Relaxed structures from a DFT study of B on Al's site at the As core of the perfect 60° dislocation in AlAs (F-43m)

They can include metastable forms and reference structures, such as a clean host or a free molecule. Learned potentials proposed many of the starting structures, and made any amorphous part.

The defect in the dipole's cell (Al287As288B, charge -2), relaxed in r2SCAN:
576
Lattice="18.933 -19.7561 -0.9002 22.6942 19.7561 0.4501 0 0 16.0645" pbc="T T T"
As 24.856 -0.423 -0.256
As 23.03 -3.706 -0.017
Al 18.327 -2.876 -0.026
Al 25.345 -2.857 -0.015
As 20.882 -6.993 0.147
Al 23.195 -6.171 0.116
As 16.083 -3.745 0.071
As 30.358 -3.428 0.123
As 20.666 -16.871 0.206
Al 23.032 -16.037 0.212
As 23.202 -13.57 0.228
Al 25.571 -12.804 0.222
As 25.624 -10.304 0.203
Al 20.935 -9.456 0.211
Al 27.964 -9.447 0.238
As 27.975 -6.928 0.17
Al 16.257 -6.191 0.22
Al 30.312 -5.981 0.222
As 10.968 -0.586 0.18
Al 16.108 -16.061 0.264
As 16.276 -13.601 0.33
Al 18.579 -12.752 0.264
As 18.627 -10.292 0.265
Al 14.053 -9.493 0.392
As 13.998 -7.06 0.399
Al 11.57 -2.959 0.394
Al 32.9 -2.747 0.407
As 11.767 -10.311 0.523
As 33.522 -0.338 0.546
Al 9.439 -6.338 0.617
As 40.55 -0.442 0.581
Al 35.937 0.422 0.584
As 7.129 -7.048 0.737
As 9.404 -3.941 0.729
As 36.496 2.848 0.78
Al 5.177 -2.825 0.889
Al 34.464 7.025 0.911
Al 8.341 0.331 0.983
Al 1.289 0.441 1.026
Al 32.152 3.895 0.983
As 32.154 6.313 1.028
As 5.838 -0.435 1.084
As 8.876 2.764 1.119
Al 29.835 10.292 1.122
Al 11.363 3.477 1.246
As 11.333 6.017 1.227
Al 27.563 7.117 1.225
As 13.674 9.456 1.236
As 27.526 9.538 1.229
As 29.915 3.069 1.267
As 25.322 6.181 1.329
Al 13.664 6.938 1.297
As 20.681 9.445 1.335
Al 16.024 10.274 1.303
Al 22.99 10.289 1.313
As 16.097 12.756 1.293
As 23.047 12.751 1.333
Al 18.457 13.568 1.34
Al 25.35 13.62 1.3
As 16.247 2.843 1.428
Al 25.474 3.725 1.417
As 18.41 6.149 1.372
Al 20.723 6.98 1.372
As 18.678 16.03 1.387
As 25.547 16.074 1.37
Al 21.055 16.886 1.4
As 14.387 -0.518 1.532
As 23.219 2.856 1.485
Al 18.563 3.681 1.463
Al 16.643 0.39 1.627
As 21.356 -0.443 1.715
As 28.285 -0.38 1.735
Al 23.628 0.414 1.703
As 19.515 -3.715 2.003
As 26.626 -3.661 2.035
Al 21.801 -2.881 1.962
As 24.404 -6.99 2.137
Al 19.7 -6.171 2.147
Al 14.896 -2.909 2.051
Al 28.975 -2.75 2.07
Al 19.541 -16.04 2.22
Al 22.049 -12.744 2.236
As 22.104 -10.276 2.22
Al 24.44 -9.468 2.204
As 17.416 -7.013 2.227
Al 26.732 -6.135 2.158
As 17.213 -16.902 2.255
As 19.72 -13.578 2.262
As 29.125 -10.323 2.268
Al 17.48 -9.464 2.278
As 31.485 -6.884 2.261
Al 15.172 -12.749 2.353
As 15.193 -10.305 2.386
Al 12.842 -6.242 2.411
Al 33.872 -6.133 2.389
As 12.702 -3.816 2.384
As 34.054 -3.658 2.412
Al 30.19 0.915 2.428
Al 10.616 -9.517 2.545
Al 36.488 -2.862 2.494
As 10.583 -7.106 2.601
As 37.075 -0.443 2.562
Al 39.44 0.415 2.582
Al 32.708 0.641 2.683
Al 6.043 -6.214 2.774
Al 8.427 -3.09 2.805
Al 35.487 3.765 2.82
As 6.122 -3.781 2.879
As 35.575 6.202 2.9
As 2.34 -0.406 3.046
As 33.203 3.037 2.969
As 8.996 -0.717 3.087
Al 4.726 0.43 3.07
As 5.25 2.869 3.108
Al 7.682 3.617 3.128
As 7.791 6.111 3.148
Al 31.013 7.107 3.052
As 30.989 9.523 3.107
Al 28.782 3.971 3.227
As 28.705 6.378 3.22
Al 10.162 6.907 3.217
Al 12.51 10.343 3.225
As 12.664 2.739 3.291
As 14.885 6.132 3.326
Al 24.178 7.003 3.339
As 17.195 9.443 3.321
As 24.122 9.458 3.317
Al 19.526 10.27 3.342
Al 26.405 10.322 3.26
As 19.596 12.737 3.35
As 26.432 12.762 3.295
Al 21.925 13.582 3.349
As 26.63 2.885 3.414
Al 14.993 3.646 3.4
As 21.89 6.155 3.386
Al 17.218 6.966 3.368
As 22.143 16.042 3.407
Al 24.48 16.925 3.39
Al 13.13 0.277 3.459
As 19.769 2.855 3.496
Al 22.057 3.694 3.48
As 17.873 -0.439 3.682
Al 20.154 0.406 3.689
Al 27.058 0.439 3.698
As 24.803 -0.435 3.752
As 23.026 -3.715 3.997
Al 18.32 -2.873 3.985
Al 25.338 -2.862 4
Al 23.194 -6.178 4.132
As 16.073 -3.742 4.079
As 30.378 -3.412 4.147
As 20.665 -16.87 4.22
Al 23.039 -16.041 4.216
As 23.203 -13.57 4.242
As 25.624 -10.285 4.226
Al 20.936 -9.457 4.227
As 20.88 -6.995 4.161
As 27.979 -6.917 4.189
Al 16.254 -6.187 4.233
Al 30.32 -5.971 4.243
Al 16.122 -16.06 4.28
As 16.282 -13.601 4.344
Al 18.584 -12.753 4.278
Al 25.565 -12.778 4.251
As 18.629 -10.293 4.279
Al 27.967 -9.435 4.26
As 11.098 -0.632 4.346
Al 14.053 -9.478 4.404
As 13.99 -7.044 4.406
Al 11.613 -3.007 4.436
Al 32.95 -2.759 4.421
As 11.766 -10.285 4.536
Al 9.449 -6.364 4.648
As 33.732 -0.404 4.618
As 40.503 -0.434 4.602
Al 36.062 0.407 4.609
As 7.133 -7.059 4.759
As 9.437 -3.978 4.776
As 36.521 2.847 4.8
Al 5.168 -2.834 4.911
Al 34.47 7.051 4.925
Al 32.147 3.954 5.004
As 32.158 6.361 5.04
As 5.769 -0.424 5.102
Al 8.206 0.345 5.107
Al 1.244 0.447 5.054
As 8.861 2.761 5.146
Al 29.837 10.281 5.143
As 29.864 3.247 5.242
As 11.332 6.015 5.245
Al 30.33 0.864 5.267
Al 11.36 3.471 5.267
As 25.325 6.178 5.345
Al 13.665 6.939 5.313
Al 27.577 7.085 5.266
As 13.674 9.458 5.252
As 27.531 9.514 5.258
Al 16.023 10.279 5.319
Al 22.989 10.289 5.33
As 16.092 12.764 5.309
Al 25.348 13.622 5.314
As 16.25 2.844 5.447
Al 25.486 3.724 5.41
As 18.412 6.149 5.389
Al 20.724 6.98 5.388
As 20.681 9.445 5.351
As 23.046 12.75 5.35
Al 18.452 13.573 5.357
As 18.666 16.038 5.406
As 25.539 16.074 5.389
Al 21.043 16.889 5.421
As 23.228 2.856 5.502
Al 18.564 3.682 5.481
As 14.401 -0.519 5.56
As 21.36 -0.441 5.736
As 28.276 -0.345 5.743
Al 16.652 0.391 5.651
Al 23.634 0.413 5.733
As 19.514 -3.715 6.014
As 26.628 -3.652 6.049
Al 21.8 -2.882 5.975
Al 14.908 -2.912 6.075
Al 28.969 -2.719 6.077
Al 19.542 -16.038 6.237
As 22.105 -10.275 6.237
Al 24.44 -9.466 6.23
As 17.415 -7.015 6.238
As 24.406 -6.986 6.157
Al 19.699 -6.171 6.16
Al 26.734 -6.129 6.177
As 17.215 -16.901 6.277
As 19.721 -13.576 6.279
Al 22.05 -12.743 6.252
As 29.124 -10.324 6.286
Al 17.48 -9.467 6.291
As 31.485 -6.888 6.279
Al 15.169 -12.751 6.363
As 15.192 -10.306 6.394
Al 12.849 -6.259 6.44
Al 33.87 -6.137 6.414
As 12.726 -3.837 6.431
As 34.048 -3.664 6.453
Al 36.482 -2.865 6.521
Al 32.556 0.663 6.533
Al 10.615 -9.523 6.573
As 10.586 -7.111 6.641
As 37.081 -0.449 6.636
Al 39.442 0.416 6.635
Al 6.048 -6.207 6.788
Al 8.446 -3.087 6.832
Al 35.469 3.76 6.821
As 6.136 -3.773 6.896
As 35.573 6.197 6.906
As 33.188 3.021 6.957
As 2.324 -0.405 7.063
Al 4.7 0.446 7.102
As 5.244 2.878 7.125
Al 31.013 7.096 7.082
As 30.987 9.513 7.132
As 8.998 -0.713 7.163
Al 7.677 3.626 7.151
As 7.788 6.117 7.169
Al 10.161 6.906 7.235
Al 12.51 10.34 7.242
As 12.662 2.734 7.308
Al 28.792 3.885 7.317
As 14.884 6.129 7.343
As 28.722 6.313 7.267
As 17.194 9.443 7.336
As 24.123 9.458 7.332
Al 26.402 10.336 7.268
As 26.435 12.773 7.308
As 26.607 2.904 7.442
Al 14.992 3.642 7.417
As 21.888 6.157 7.402
Al 17.218 6.965 7.384
Al 24.177 7.001 7.355
Al 19.526 10.269 7.358
As 19.596 12.737 7.364
Al 21.925 13.583 7.366
As 22.141 16.043 7.423
Al 24.477 16.924 7.411
Al 13.119 0.271 7.478
As 19.771 2.856 7.512
Al 22.059 3.697 7.494
As 17.881 -0.443 7.698
Al 20.154 0.406 7.705
Al 27.11 0.495 7.717
As 24.855 -0.422 7.775
As 23.028 -3.706 8.013
Al 18.33 -2.877 8.002
Al 25.344 -2.857 8.017
Al 23.194 -6.171 8.148
As 16.088 -3.752 8.096
As 20.661 -16.868 8.239
Al 23.026 -16.034 8.228
Al 20.934 -9.457 8.243
As 20.88 -6.993 8.177
As 27.974 -6.927 8.207
Al 16.26 -6.196 8.248
As 30.358 -3.427 8.157
Al 16.108 -16.061 8.294
As 23.2 -13.567 8.261
Al 18.579 -12.753 8.293
Al 25.57 -12.801 8.285
As 18.626 -10.292 8.295
As 25.623 -10.302 8.25
Al 27.964 -9.446 8.281
Al 30.312 -5.98 8.258
As 16.275 -13.6 8.358
Al 14.056 -9.498 8.42
As 14.002 -7.068 8.424
Al 32.9 -2.746 8.44
As 11.1 -0.623 8.428
As 11.77 -10.316 8.549
Al 11.62 -3.003 8.467
As 40.539 -0.441 8.63
As 33.524 -0.338 8.577
Al 35.939 0.423 8.616
Al 9.45 -6.337 8.68
As 7.138 -7.045 8.776
As 9.435 -3.943 8.828
As 36.496 2.849 8.81
Al 5.172 -2.829 8.927
Al 34.465 7.021 8.939
Al 32.152 3.893 9.014
As 5.771 -0.419 9.115
Al 1.272 0.446 9.089
As 32.154 6.311 9.058
Al 8.215 0.343 9.198
As 8.856 2.761 9.164
Al 29.839 10.294 9.158
As 29.914 3.067 9.298
Al 11.354 3.465 9.282
As 11.328 6.01 9.262
Al 13.66 6.934 9.329
Al 27.564 7.119 9.258
As 13.672 9.453 9.269
As 27.528 9.54 9.263
Al 16.022 10.273 9.336
Al 22.99 10.29 9.346
As 16.096 12.755 9.327
Al 25.352 13.62 9.334
Al 25.475 3.726 9.449
As 18.41 6.149 9.407
As 25.323 6.183 9.362
Al 20.724 6.98 9.406
As 20.681 9.446 9.368
As 23.048 12.752 9.367
Al 18.454 13.568 9.375
As 18.674 16.03 9.424
As 25.543 16.075 9.408
Al 21.049 16.886 9.442
As 16.248 2.84 9.464
As 23.22 2.858 9.518
Al 18.563 3.681 9.497
As 14.422 -0.532 9.562
As 21.357 -0.441 9.747
Al 16.664 0.389 9.666
Al 23.629 0.415 9.735
As 28.284 -0.38 9.768
As 19.517 -3.715 10.034
Al 21.802 -2.88 9.993
As 26.624 -3.661 10.068
Al 14.921 -2.921 10.088
Al 28.973 -2.751 10.103
Al 24.436 -9.465 10.243
As 24.401 -6.987 10.172
Al 19.7 -6.171 10.178
Al 26.729 -6.135 10.193
As 17.21 -16.899 10.288
Al 19.538 -16.035 10.254
As 19.716 -13.574 10.295
Al 22.045 -12.745 10.27
As 22.101 -10.276 10.253
As 29.121 -10.344 10.305
Al 17.48 -9.466 10.309
As 17.417 -7.014 10.259
As 31.482 -6.893 10.295
Al 15.172 -12.75 10.383
As 15.194 -10.307 10.417
Al 33.868 -6.138 10.423
As 12.746 -3.857 10.441
As 34.051 -3.662 10.446
Al 12.862 -6.274 10.452
Al 36.483 -2.863 10.53
Al 30.19 0.914 10.462
Al 10.623 -9.54 10.578
As 10.602 -7.135 10.639
As 37.068 -0.442 10.599
Al 39.431 0.418 10.625
Al 32.708 0.64 10.714
Al 6.054 -6.203 10.807
As 6.151 -3.763 10.908
Al 8.444 -3.012 10.883
Al 35.488 3.763 10.85
As 35.576 6.199 10.93
As 33.204 3.035 11.001
As 2.36 -0.403 11.102
Al 4.747 0.454 11.132
As 5.221 2.885 11.136
Al 31.013 7.101 11.084
As 30.991 9.516 11.14
Al 7.661 3.551 11.19
As 7.79 6.063 11.204
As 12.654 2.716 11.317
Al 28.782 3.969 11.258
As 28.705 6.375 11.253
Al 10.152 6.878 11.26
As 24.126 9.463 11.349
Al 12.504 10.33 11.26
Al 26.409 10.329 11.293
As 26.443 12.771 11.327
As 8.963 -0.598 11.37
As 26.629 2.884 11.446
Al 14.984 3.636 11.435
As 14.878 6.121 11.358
As 21.892 6.157 11.419
Al 17.213 6.961 11.402
Al 24.18 7.006 11.372
As 17.192 9.439 11.354
Al 19.524 10.269 11.375
As 19.596 12.736 11.383
Al 21.927 13.583 11.383
As 22.148 16.043 11.443
Al 24.486 16.928 11.431
Al 13.138 0.262 11.466
As 19.772 2.856 11.529
Al 22.059 3.696 11.513
As 17.883 -0.441 11.721
Al 20.161 0.408 11.724
Al 27.057 0.438 11.731
As 24.801 -0.435 11.784
As 23.024 -3.713 12.03
Al 18.332 -2.874 12.022
Al 25.336 -2.861 12.033
As 16.088 -3.745 12.121
As 20.879 -6.995 12.194
As 27.977 -6.924 12.221
Al 23.192 -6.175 12.165
As 30.376 -3.417 12.179
As 20.655 -16.868 12.256
Al 16.121 -16.057 12.315
Al 23.026 -16.039 12.256
As 23.197 -13.571 12.278
Al 18.58 -12.751 12.312
Al 25.565 -12.793 12.287
As 18.626 -10.291 12.313
As 25.621 -10.296 12.259
Al 20.933 -9.457 12.26
Al 27.964 -9.445 12.292
Al 16.261 -6.19 12.269
Al 30.317 -5.977 12.276
As 16.279 -13.598 12.378
Al 14.059 -9.488 12.442
As 11.154 -0.634 12.435
As 14.003 -7.058 12.451
Al 11.633 -3.015 12.463
Al 32.946 -2.761 12.454
As 11.773 -10.299 12.571
As 40.507 -0.433 12.639
Al 36.055 0.409 12.644
Al 9.457 -6.387 12.67
As 33.727 -0.406 12.652
As 7.136 -7.063 12.789
As 9.462 -4.004 12.79
As 36.519 2.847 12.833
Al 5.231 -2.783 12.931
Al 32.147 3.951 13.036
Al 34.473 7.04 12.958
As 5.982 -0.337 13.119
B 8.138 0.27 13.097
Al 1.252 0.447 13.098
As 32.159 6.357 13.072
As 8.73 2.444 13.169
Al 29.838 10.277 13.173
Al 30.328 0.862 13.302
As 29.864 3.246 13.275
Al 11.287 3.333 13.293
As 11.299 5.928 13.275
Al 13.636 6.896 13.344
Al 27.578 7.084 13.298
As 13.661 9.427 13.284
As 27.532 9.512 13.289
As 16.087 12.753 13.341
Al 25.363 13.641 13.343
Al 25.486 3.724 13.442
As 18.411 6.148 13.421
As 25.326 6.178 13.377
Al 20.724 6.982 13.419
As 20.684 9.448 13.383
Al 16.012 10.264 13.351
Al 22.993 10.295 13.361
As 23.059 12.759 13.38
Al 18.448 13.568 13.39
As 18.665 16.035 13.439
As 25.583 16.101 13.415
As 16.25 2.84 13.477
As 23.229 2.856 13.534
Al 18.564 3.681 13.512
Al 21.043 16.889 13.456
As 14.4 -0.522 13.595
Al 16.651 0.386 13.685
As 21.361 -0.441 13.773
As 28.274 -0.346 13.776
Al 23.635 0.414 13.768
Al 21.803 -2.88 14.011
As 19.518 -3.715 14.053
As 26.627 -3.654 14.08
Al 14.912 -2.91 14.11
Al 28.968 -2.721 14.108
As 24.404 -6.985 14.187
Al 19.701 -6.171 14.196
Al 26.733 -6.13 14.207
As 17.213 -16.9 14.311
Al 19.54 -16.035 14.275
As 19.717 -13.574 14.313
Al 22.046 -12.744 14.286
As 22.103 -10.275 14.27
As 29.121 -10.345 14.313
Al 17.48 -9.465 14.327
Al 24.438 -9.463 14.257
As 17.417 -7.014 14.277
As 31.482 -6.897 14.309
Al 15.169 -12.752 14.401
As 15.194 -10.308 14.435
Al 33.867 -6.142 14.445
Al 12.852 -6.259 14.475
As 12.73 -3.837 14.468
As 34.046 -3.668 14.484
Al 10.618 -9.534 14.603
Al 36.48 -2.866 14.552
Al 32.553 0.663 14.567
As 10.592 -7.125 14.664
As 37.076 -0.449 14.667
Al 39.436 0.417 14.665
Al 6.038 -6.215 14.812
Al 8.418 -3.088 14.79
As 6.119 -3.783 14.916
As 8.849 -0.664 14.873
Al 35.469 3.759 14.857
As 35.573 6.196 14.944
As 33.188 3.02 14.991
As 2.39 -0.407 15.073
Al 4.793 0.44 15.129
Al 31.013 7.094 15.114
As 5.229 2.878 15.168
Al 7.667 3.546 15.154
As 7.791 6.06 15.181
As 30.988 9.511 15.163
As 12.659 2.729 15.338
Al 28.792 3.884 15.35
As 28.722 6.311 15.299
Al 10.153 6.877 15.254
Al 12.505 10.328 15.27
Al 26.399 10.333 15.298
As 26.428 12.769 15.338
Al 14.99 3.641 15.443
As 14.88 6.125 15.373
As 21.887 6.156 15.433
Al 17.215 6.963 15.414
Al 24.176 6.999 15.386
As 17.193 9.441 15.367
As 24.121 9.457 15.363
Al 19.525 10.269 15.388
As 19.599 12.737 15.394
Al 21.93 13.585 15.394
As 22.155 16.044 15.449
Al 24.497 16.928 15.433
Al 13.101 0.274 15.503
As 19.771 2.856 15.543
As 26.606 2.903 15.474
Al 22.059 3.697 15.525
As 17.876 -0.443 15.734
Al 20.151 0.406 15.739
Al 27.11 0.494 15.75
